First-principles data

Calculations on Gd₅Lu₃O₁₂ [I2₁2₁2₁, no. 24] with r2SCAN meta-GGA yield a shortest Lu–O bond length of 2.22 Å and a shortest Gd–O bond length of 2.27 Å. With r2SCAN meta-GGA, we obtain for Ca₂(O₂)F₂ [C2/m, no. 12] a main component Vzz of the EFG tensor at Ca of 1.65 ×10²¹ V/m², a Ca quadrupolar asymmetry parameter ηQ of 0.14, a Ca NQCC (absolute value) of 1.62 MHz, a max. NQR freq. (Ca) of 0.347 MHz, a main component Vzz of the EFG tensor at O of 30.1 ×10²¹ V/m² and an O quadrupolar asymmetry parameter ηQ of 0.06.